First-principles data

Formula  Symmetry  Case  Functional  Remark  Unstable stacking fault energy (relaxed only along the normal) [mJ/m²]
Ge  Fd-3m  1/2[1-10](111) slip, in the shuffle set, under 3% compressive strain along the plane's normal, counting the work against that constant stress  HSE06 on r²SCAN geometries  not checked against measurements  1637